Calculated properties

When TaW7 (space group P4/mmm) (+1% biaxial strain in the (100) plane) is calculated with N12, the volume is 16.1 Å³/atom.
When In3Ni2Ag4Au3 (space group P3m1) is calculated with SevenNet-l3i5 (machine-learned potential), the volume is 18.2 Å³/atom.
We ran DFT (PBEsol) on ScY6GaN8 (space group P3m1) and found that its volume is 15.8 Å³/atom.
When Al5N2P2Sb (space group I-4m2) is calculated with DFT (PBEsol), the volume is 16.9 Å³/atom.